Calculated properties

According to r2SCAN+rVV10//rev-vdW-DF2, *CH3N(CH3)CH2CHNCH3 → *CH3N(CH3)CH2CNCH3 + *H on CoSi2(111) (Si-terminated) (remark: the same calculation in rev-vdW-DF2 missed its lab check) has an activation barrier relative to the adsorbed reactant of 0.39 eV and a transition-state energy referenced to the vapor-phase reactant of -2.07 eV.
According to rev-vdW-DF2, the dissociation of adsorbed TaNCl4 into adsorbed TaCl4 and adsorbed N on the N-terminated (10-11) surface of ε-TaN (remark: this method missed its lab check; the barrier may be far too high, as the path may not begin at the reactant's lowest pose; only an estimate, as no saddle converged) has an activation barrier relative to the adsorbed reactant of 0.50 eV.
At the r2SCAN+rVV10//rev-vdW-DF2 level, the surface reaction Al(C2H5)Br_ads → AlBr_ads + C2H5_ads on Al3Ta(110), Al termination (remark: the same calculation in rev-vdW-DF2 missed its lab check; the saddle has no imaginary mode on a rigid slab) shows an activation barrier relative to the adsorbed reactant of 0.92 eV.
According to optB88-vdW//rev-vdW-DF2, the reaction MoOCl2* → MoOCl* + Cl* on Si-terminated Mo3Si(110) (remark: the same calculation in rev-vdW-DF2 missed its lab check; the saddle is mainly another motion than the bond's breaking) has an activation barrier relative to the adsorbed reactant of 0.14 eV.